Crystal, Case, Method, Remark, Result
"AlN(10-10), with one NH2 on each top Al and one H on each top N", "band of the bend of NH bonded to three Al (the lower in wavenumber of 2 such; one mode per cell) at the reacting site after the step N-H* + MoO2Cl2 → N-MoO2Cl* + HCl, 0.9 nm² cell", r²SCAN+rVV10, the product may have lower forms, harmonic vibrational frequency 974 cm⁻¹
formation of the Cl⁺ fragment ion from gaseous ZnCl₂(CO)⁺ by neutral loss of ZnCl(CO), -, ωB97M-V//ωB97X-D3(BJ), "not checked against measurements; a ligand is only loosely held, with no true bond", dissociation energy at 0 K 6.82 eV
free-standing (111) slab of polar orthorhombic (Pca21) Hf₀.₅Zr₀.₅O₂ with 5 cation layers, "polar axis c, Hf and Zr in alternate planes, with 2 H2O taken up on each face per 45 Å² cell", r²SCAN+rVV10, not checked against measurements, "Δd_1,2/d_bulk (cation layers counted from the positive-polarization face) -2.4 %; Δd_2,3/d_bulk (cation layers counted from the positive-polarization face) 1.1 %; Δd_3,4/d_bulk (cation layers counted from the positive-polarization face) 0.6 %; Δd_4,5/d_bulk (cation layers counted from the positive-polarization face) 0.7 %"
N dangling bond (backed by two Si) near the interface of nitrided SiO2 on Si0.75Ge0.25(110) strained to Si, "0.3 Å into the amorphous SiO2 from interface 2, total charge +1, reaction: N-H → bare N + H in a nearby bond", HSE06 + transition-state theory with a kT/h prefactor, "one path at one site in one model; the bonds that change differ from those named; a carrier stays in the bands, so the reacting atoms have another charge; not checked against measurements", log10 of the forward rate constant (s⁻¹) from the ZPE-corrected barrier at 125 °C -25.9; log10 of the forward rate constant (s⁻¹) from the ZPE-corrected barrier at 400 °C -9.8
an adlayer of atomic O on Al-terminated Al3Ta(110), 1.4 nm² cell, optB88-vdW//rev-vdW-DF2, "not checked against measurements; the surface itself rearranges; lies above a mixture of thinner and denser layers in rev-vdW-DF2; may be far too high, as forms that rebuild the surface were set aside", "E_f per adsorbate at 17.2 nm⁻² (average, referenced to O₂(g)) -4.31 eV"
dissociation of MoCl₂* into MoCl* and Cl* on Si-terminated hexagonal MoSi₂(101̄1), -, harmonic transition-state theory on optB88-vdW//rev-vdW-DF2, "the same calculation in rev-vdW-DF2 missed its lab check on barriers; the barrier may be too low, as DFT didn't follow the whole path; the barrier may be far too high, as the path may not begin at the reactant's lowest pose; the path may not begin at the reactant's pose", "log10 of the reverse rate constant in s⁻¹ at 300 °C, per site at unit coverages 6.0"
gas-phase dissociation ZrCpBr → ZrCp + Br, -, CCSD(T)//ωB97X-D3(BJ), not checked against measurements; a ground state's spin is unsure, BDE(0 K) 5.03 eV
"wurtzite ZnO alloyed with Li and In at 8.33% and 8.33% of the cation sites, respectively", "stress-free, one quasi-random Zn40Li4In4O48 cell, uniform polarization reversal through the layered hexagonal structure", HSE06 on r²SCAN+rVV10 geometries, not checked against measurements, energy barrier for polarization reversal 83.5 meV per formula unit
the reaction H2O* + F* → HF* + OH* on Ir(111) precovered with 13.6 F per nm², 1.03 nm² cell, r²SCAN+rVV10//rev-vdW-DF2, "the same calculation in rev-vdW-DF2 missed its lab check on clean surfaces' barriers; the clean surface's value is doubtful; the barrier may be too low, as DFT didn't follow the whole path", "transition-state destabilisation relative to the clean surface, both energies referenced to the gas (positive = less stable) -1.28 eV"
polar o-phase (Pca21) HfO₂ containing uncompensated O vacancies at a site concentration of 3.12%, "(001) film at +2% biaxial strain, Hf32O62 cell", PBEsol, not checked against measurements, a-axis length 5.332 Å; unit-cell dimension along the b axis 5.115 Å; unit-cell dimension along the c axis 4.960 Å
gas-phase reaction AlH2(MeCp) → AlH2 + MeCp, -, optB88-vdW//PBE0-D3(BJ), not checked against measurements, enthalpy of reaction at 298 K 304.8 kJ mol⁻¹
wurtzite AlN doped with 50% Cr on the cation sites, "stress-free, one quasi-random Al24Cr24N48 cell", r²SCAN+rVV10, an electronic state is unsure, mean Bader net atomic charge on aluminum 2.50 e; mean Bader net atomic charge on chromium 1.55 e; mean Bader net atomic charge on nitrogen -2.03 e
the reaction BBB* → B2* + B* on Si-terminated NiSi2(111), -, harmonic transition-state theory on r²SCAN+rVV10//rev-vdW-DF2, the same calculation in rev-vdW-DF2 missed its lab check on barriers; the surface itself rearranges, log10 of the rate constant of the forward reaction in s⁻¹ at 200 °C 0.9; log10 of the rate constant of the forward reaction in s⁻¹ at 300 °C 3.1; log10 of the rate constant of the forward reaction in s⁻¹ at 400 °C 4.7
N at the coincidence interface between Cu(111) and N-terminated TiN(111), "one solute atom per 0.66 nm², matched at 4:3 surface cells, rotated by 30°, TiN strained by -2.4% and -2.4%", PBEsol, "not checked against measurements; an idealized interface, with no sites tried inside the TiN", "segregation energy at the most stable site, relative to an interstitial site in bulk Cu (negative = favorable segregation) -0.04 eV"
"(111) facet of CoSi₂, Si-terminated, with adsorbed Si atoms", 1.12 nm² cell, optB88-vdW//rev-vdW-DF2, not checked against measurements; at best metastable in rev-vdW-DF2; lies above a mixture of thinner and denser layers in rev-vdW-DF2, "E_form per adsorbate (mean, 17.0 nm⁻², reference states SiH₄(g), H₂(g)) -0.06 eV; E_form per adsorbate (mean, 18.8 nm⁻², reference states SiH₄(g), H₂(g)) 0.20 eV"
isolated O atom on suspended monolayer h-BN with one N monovacancy, "the relaxed defect's two sides differ, and one is called the upper", r²SCAN+rVV10, r2SCAN+rVV10 missed the one such barrier measured, TS energy for crossing the sheet (free-atom reference) -9.06 eV; energy relative to ½ O2 (at the transition state for passing through) -6.25 eV; energy relative to an adatom on the pristine sheet (at the transition state for passing through) -7.51 eV
SF₄ adsorbed on monolayer MoS₂ (freestanding), "coverage 0.72 per nm², intact", HSE06-D3//r²SCAN+rVV10, not checked against measurements, ΔE_ads (negative means binding) -0.34 eV
amorphous Ta₂O₅ surface bearing 4.7 OH groups per nm², "MoCl5 adsorbed on a full inhibitor layer of acetic acid (bound by AcOH + OH* → C2H3O2* + H2O; 3.9 per nm²), less one molecule per cell,, 1.27 nm² cell", HSE06-D3(BJ)//r²SCAN+rVV10, not checked against measurements; one patch of a glass that a learned potential made; the slab has a lower form, "molecular E_ads, negative for exothermic adsorption -1.81 eV"
silicon (100)-(2×1) with a single fluorine on each dimer atom, "etch step (*Ge)2SiF2 + F(g) → (*Ge)SiF3 + *Ge• (F• breaking the Si-Ge back bond, from the Si side; once the site has reacted with 1 F2; Ge in place of three of the site's Si neighbours), 1.18 nm² cell", RPBE//r²SCAN+rVV10, r2SCAN+rVV10 missed its lab check on barriers; a barrierless path may exist; its electronic state is in doubt; semilocal DFT tends to lower or remove radicals' barriers; the path was followed in a higher electronic state; the saddle covers only a later part of the step, activation barrier from the start of the path 0.00 eV; saddle-point energy relative to the separated reactants -3.19 eV
clean platinum (111) surface, "reaction Mo(PhEt)2 → C16H19Mo* + H* (by C-H scission; Mo(PhEt)2 = bis(ethylbenzene)molybdenum), 1.07 nm² cell, gas at 10 Pa", transition-state theory on rev-vdW-DF2//r²SCAN+rVV10, this method missed its lab check on sticking probabilities; a structure isn't fully relaxed; assumes that the H is carried off; crowded by its periodic images; its electronic state is in doubt; the adsorbed molecule has a nearly broken bond; with estimated vibrations, "log10(net TOF / s⁻¹) at 150 °C, without competing reactions 1.0; log10(net TOF / s⁻¹) at 250 °C, without competing reactions 3.6; log10(net TOF / s⁻¹) at 350 °C, without competing reactions 4.1; log10(net TOF / s⁻¹) at 450 °C, without competing reactions 4.0"
the gas-phase reaction SiBr3CH3 → SiBr2CH2 + HBr, -, r²SCAN+rVV10//PBE0-D3(BJ), -, enthalpy of reaction at 298 K 332.0 kJ mol⁻¹
free-standing (001) slab of polar orthorhombic (Pca21) HfO₂ with 6 cation layers, "polar axis c, with 2 × (O added as a peroxide) on each face per 26 Å² cell, faces named by its polarization as cut", r²SCAN+rVV10, "not checked against measurements; the film left that phase as it relaxed, and what it became depends on the search", mean bond length of peroxide O bound to 2 cations (at the polarization's positive face) 2.13 Å; mean Bader charge of peroxide O bound to 2 cations (at the polarization's positive face) -0.69 e
S_Ru at the Σ5 (210)[001] STGB of CsCl-type RuAl, one solute atom per 1.19 nm², PBEsol, not checked against measurements, "segregation energy at the most stable site, relative to a substitutional site in bulk RuAl (negative = favorable segregation) -2.08 eV"
unsupported (112̄0) nanosheet of 10 cation layers taken from the wurtzite polymorph of GaN (P6_3mc), with 1 HCl taken up on each face per 29 Å² cell, LDA on r²SCAN+rVV10 geometries, not checked against measurements; sensitive to the arrangement of H, absolute difference in E_vac between the top and bottom surfaces 0.00 eV